Computed values

| Formula | Symmetry | System | Method | Remark | Result |
|---|---|---|---|---|---|
| AuNi4Sc | F-43m, no. 216 | neutral Au vacancy (V_Au), 24 atoms per supercell | optB86b-vdW | - | density of states within about 0.4 eV of the Fermi level 1.083 states/eV per atom |
| Cu2YMg | Fm-3m, no. 225 | - | DFT-PBEsol | - | density of states within about 0.4 eV of the Fermi level 0.647 states/eV per atom |
| WFe2Ni | P4/mmm | Co substituting for Fe, 1 in 16 | r²SCAN+rVV10 | doubtful | density of states within about 0.4 eV of the Fermi level 0.647 states/eV per atom; spin polarisation near the Fermi level -15.42 %; net spin moment of the cell 14.98 μB; largest spin moment on one atom 1.941 μB |
| TiPd2 | I4/mmm | Sn substituting for Pd, 1 in 18 | MS0 | - | density of states within about 0.4 eV of the Fermi level 0.504 states/eV per atom |
| ZnNi4Mg | F-43m, no. 216 | Ag-for-Zn substitution (Ag_Zn), on 1 of 4 sublattice sites | DFT-PBEsol | - | density of states within about 0.4 eV of the Fermi level 0.942 states/eV per atom |
| BaMn2Sn2 | I4/mmm | neutral Sn-on-Mn antisite, 25-atom cell | DFT-PBEsol | - | density of states within about 0.4 eV of the Fermi level 0.591 states/eV per atom; spin polarisation near the Fermi level -2.05 %; net spin moment of the cell 4.299 μB; largest spin moment on one atom 3.634 μB |
| SnSi6C2Ge5 | R3m | Pb substituting for Si (site 5 of 6), 1 in 18 | hybrid DFT (HSE06) | - | density of states within about 0.4 eV of the Fermi level 0.038 states/eV per atom |
| Al2W3Zr3C4 | P-3m1, no. 164 | neutral Al antisite on the C site (Al_C) (site 1 of 2), 48 atoms per supercell | r²SCAN+rVV10 | - | density of states within about 0.4 eV of the Fermi level 0.346 states/eV per atom |
| Cu3AsS4 | P-43m, no. 215 | In-for-As substitution (In_As), on 1 of 4 sublattice sites | vdW-DF-C09 | - | density of states within about 0.4 eV of the Fermi level 0.430 states/eV per atom |
| AuGeAs2 | I-42d, no. 122 | - | hybrid DFT (HSE06) | - | density of states within about 0.4 eV of the Fermi level 0.358 states/eV per atom |
| WTa2HfC4 | R3m, no. 160 | Zr-for-Ta substitution (Zr_Ta) (site 3 of 4), 25% Zr-doped | TPSS | - | density of states within about 0.4 eV of the Fermi level 0.300 states/eV per atom |
| SnZnTi2 | P4/mmm, no. 123 | neutral Sn vacancy (V_Sn), 32 atoms per supercell | HSEsol | - | density of states within about 0.4 eV of the Fermi level 0.607 states/eV per atom |
| InGeGaTe3 | P3m1, no. 156 | neutral Te vacancy (V_Te) (next to 3 Ga and 3 Ge), 24 atoms per supercell | MS0 | - | density of states within about 0.4 eV of the Fermi level 0.383 states/eV per atom |
| Rh3Pu | Pm-3m, no. 221 | neutral Pu vacancy (V_Pu), 32 atoms per supercell | vdW-DF2 | - | density of states within about 0.4 eV of the Fermi level 1.604 states/eV per atom; spin polarisation near the Fermi level 48.23 %; net spin moment of the cell 24.2 μB; largest spin moment on one atom 4.142 μB |
| SnSc4GeN | Cmcm, no. 63 | - | DFT-PBEsol | - | density of states within about 0.4 eV of the Fermi level 0.641 states/eV per atom; energy of mixing from Sc4Sn2N and Sc4Ge2N in the I4/mmm structure 16.09 meV/atom |
| SnAuPd2Sb | P3m1, no. 156 | Al-for-Sn substitution (Al_Sn), on 1 of 6 sublattice sites | HSE12s | - | density of states within about 0.4 eV of the Fermi level 0.281 states/eV per atom |